Task: estimate the r²SCAN+rVV10 with HSE06 band edges result for a WO₃(001)/GeAsSe(001) stack.
Answer: valence band offset ΔEv (positive if lower in the substrate) -2.11 eV and conduction band offset ΔEc (positive if lower in the substrate) -2.72 eV

Task: estimate the r²SCAN+rVV10 with HSE06 band edges result for a CaSe(100)/ZnCr₂O₄(100) stack.
Answer: valence band offset ΔEv (positive if lower in the substrate) 1.46 eV and conduction band offset ΔEc (positive if lower in the substrate) 0.0525 eV

Task: estimate the r²SCAN+rVV10 with HSE06 band edges result for a SnO₂(100)/ZnSe(110) stack.
Answer: valence band offset ΔEv (positive if lower in the substrate) -2.29 eV and conduction band offset ΔEc (positive if lower in the substrate) -1.78 eV

Q: What does r²SCAN+rVV10 with HSE06 band edges give for a PrOBr(001)/ZnGa₂O₄(100) stack (remark: 4f levels left out)?
A: The valence band offset ΔEv (positive if lower in the substrate) is 1.21 eV and the conduction band offset ΔEc (positive if lower in the substrate) is 2.17 eV.

Task: estimate the r²SCAN+rVV10 with HSE06 band edges result for P42/mnm SnO2(100) on Cmc21 Sr2Nb2O7(010).
Answer: valence band offset ΔEv (positive if lower in the substrate) -0.376 eV and conduction band offset ΔEc (positive if lower in the substrate) -1.58 eV

Q: What does r²SCAN+rVV10 with HSE06 band edges give for Cmcm InBr(010) on P4/nmm BaHBr(001)?
A: The valence band offset ΔEv (positive if lower in the substrate) is 1.53 eV and the conduction band offset ΔEc (positive if lower in the substrate) is -1.24 eV.

Task: estimate the r²SCAN+rVV10 with HSE06 band edges result for a LiOH(001)/CuBS₂(101) stack.
Answer: valence band offset ΔEv (positive if lower in the substrate) -2.11 eV and conduction band offset ΔEc (positive if lower in the substrate) 1.34 eV

Task: estimate the r²SCAN+rVV10 with HSE06 band edges result for a GdScO₃(110)/Si₂N₂O(100) stack (remark: 4f levels left out).
Answer: valence band offset ΔEv (positive if lower in the substrate) 0.0834 eV and conduction band offset ΔEc (positive if lower in the substrate) -0.285 eV

Q: What does r²SCAN+rVV10 with HSE06 band edges give for a NaHoS₂(10-14)/AlAs(100) stack (remark: 4f levels left out)?
A: The valence band offset ΔEv (positive if lower in the substrate) is -1.80 eV and the conduction band offset ΔEc (positive if lower in the substrate) is -0.674 eV.

Task: estimate the r²SCAN+rVV10 with HSE06 band edges result for P63/mmc WSe2(0001) on Cmc21 Zn2PN3(100).
Answer: valence band offset ΔEv (positive if lower in the substrate) 0.712 eV and conduction band offset ΔEc (positive if lower in the substrate) -2.08 eV

Task: estimate the r²SCAN+rVV10 with HSE06 band edges result for a cubic CdS(100)/KMnF₃(100) stack.
Answer: valence band offset ΔEv (positive if lower in the substrate) 0.268 eV and conduction band offset ΔEc (positive if lower in the substrate) -2.70 eV

Task: estimate the r²SCAN+rVV10 with HSE06 band edges result for a KAlF₄(001)/CuBS₂(101) stack.
Answer: valence band offset ΔEv (positive if lower in the substrate) -4.12 eV and conduction band offset ΔEc (positive if lower in the substrate) 2.85 eV

Task: estimate the r²SCAN+rVV10 with HSE06 band edges result for an AlP(100)/hexagonal CuAlO₂(10-10) stack, coincidence cell 2.
Answer: valence band offset ΔEv (positive if lower in the substrate) 0.282 eV and conduction band offset ΔEc (positive if lower in the substrate) -0.956 eV

Q: What does r²SCAN+rVV10 with HSE06 band edges give for a tetragonal ZrO₂(001)/Cr₂O₃(0001) stack?
A: The valence band offset ΔEv (positive if lower in the substrate) is -1.97 eV and the conduction band offset ΔEc (positive if lower in the substrate) is -0.826 eV.

Q: What does r²SCAN+rVV10 with HSE06 band edges give for Cmc21 Si2N2O(100) on R3m InGaZnO4(11-20), fit 2?
A: The valence band offset ΔEv (positive if lower in the substrate) is 0.852 eV and the conduction band offset ΔEc (positive if lower in the substrate) is 4.52 eV.

Task: estimate the r²SCAN+rVV10 with HSE06 band edges result for Fm-3m BaF2(110) on I4/mcm KN3(001).
Answer: valence band offset ΔEv (positive if lower in the substrate) -1.38 eV and conduction band offset ΔEc (positive if lower in the substrate) 1.93 eV

Task: estimate the r²SCAN+rVV10 with HSE06 band edges result for Fd-3m Ge(111) on Fm-3m Be2C(111).
Answer: valence band offset ΔEv (positive if lower in the substrate) 0.512 eV and conduction band offset ΔEc (positive if lower in the substrate) -0.726 eV

Task: estimate the r²SCAN+rVV10 with HSE06 band edges result for a CdCl₂(0001)/ZnSe(111)A stack.
Answer: valence band offset ΔEv (positive if lower in the substrate) -3.69 eV and conduction band offset ΔEc (positive if lower in the substrate) -1.17 eV

Task: estimate the r²SCAN+rVV10 with HSE06 band edges result for a cubic CuI(110)/NbFeSb(110) stack, coincidence cell 2.
Answer: valence band offset ΔEv (positive if lower in the substrate) -0.502 eV and conduction band offset ΔEc (positive if lower in the substrate) 0.798 eV

Task: estimate the r²SCAN+rVV10 with HSE06 band edges result for a trigonal SiO₂(01-11)/Si₂CN₄(100) stack.
Answer: valence band offset ΔEv (positive if lower in the substrate) -1.99 eV and conduction band offset ΔEc (positive if lower in the substrate) 0.105 eV

Q: What does r²SCAN+rVV10 with HSE06 band edges give for a SrHfO₃(010)/CsPbCl₃(100) stack?
A: The valence band offset ΔEv (positive if lower in the substrate) is -2.57 eV and the conduction band offset ΔEc (positive if lower in the substrate) is 1.62 eV.

Task: estimate the r²SCAN+rVV10 with HSE06 band edges result for a SrF₂(111)/Na₂Te(110) stack, coincidence cell 2.
Answer: valence band offset ΔEv (positive if lower in the substrate) -5.01 eV and conduction band offset ΔEc (positive if lower in the substrate) 1.34 eV

Task: estimate the r²SCAN+rVV10 with HSE06 band edges result for a LaOF(101)/YSF(0001) stack.
Answer: valence band offset ΔEv (positive if lower in the substrate) -0.897 eV and conduction band offset ΔEc (positive if lower in the substrate) 1.96 eV

Q: What does r²SCAN+rVV10 with HSE06 band edges give for a SrF₂(110)/CdTe(110) stack?
A: The valence band offset ΔEv (positive if lower in the substrate) is -4.03 eV and the conduction band offset ΔEc (positive if lower in the substrate) is 3.75 eV.

Task: estimate the r²SCAN+rVV10 with HSE06 band edges result for a ZnGa₂O₄(100)/tetragonal BaTiO₃(100) stack.
Answer: valence band offset ΔEv (positive if lower in the substrate) -1.74 eV and conduction band offset ΔEc (positive if lower in the substrate) -0.601 eV

Q: What does r²SCAN+rVV10 with HSE06 band edges give for a hexagonal MoTe₂(0001)/PtS(100) stack?
A: The valence band offset ΔEv (positive if lower in the substrate) is -0.617 eV and the conduction band offset ΔEc (positive if lower in the substrate) is -0.975 eV.

Task: estimate the r²SCAN+rVV10 with HSE06 band edges result for F-43m ZnSe(110) on R-3m KDyS2(10-14) (remark: 4f levels left out).
Answer: valence band offset ΔEv (positive if lower in the substrate) 0.521 eV and conduction band offset ΔEc (positive if lower in the substrate) -0.299 eV

Task: estimate the r²SCAN+rVV10 with HSE06 band edges result for an AlAsO₄(0001)/ZrSe₂(0001) stack.
Answer: valence band offset ΔEv (positive if lower in the substrate) -2.89 eV and conduction band offset ΔEc (positive if lower in the substrate) 2.50 eV

Q: What does r²SCAN+rVV10 with HSE06 band edges give for P21/c Sr2B2O5(001) on Fd-3m Si(110)?
A: The valence band offset ΔEv (positive if lower in the substrate) is -4.93 eV and the conduction band offset ΔEc (positive if lower in the substrate) is 0.119 eV.

Q: What does r²SCAN+rVV10 with HSE06 band edges give for an InGaN₂(010) [wurtzite (10-10)]/AlInN₂(010) [wurtzite (10-10)] stack?
A: The valence band offset ΔEv (positive if lower in the substrate) is 0.358 eV and the conduction band offset ΔEc (positive if lower in the substrate) is -0.562 eV.

Task: estimate the r²SCAN+rVV10 with HSE06 band edges result for a KF(100)/MgS(100) stack, coincidence cell 2.
Answer: valence band offset ΔEv (positive if lower in the substrate) -4.50 eV and conduction band offset ΔEc (positive if lower in the substrate) 0.0613 eV

Task: estimate the r²SCAN+rVV10 with HSE06 band edges result for a KYS₂(0001)/TlErS₂(0001) stack (remark: 4f levels left out).
Answer: valence band offset ΔEv (positive if lower in the substrate) -1.21 eV and conduction band offset ΔEc (positive if lower in the substrate) 0.234 eV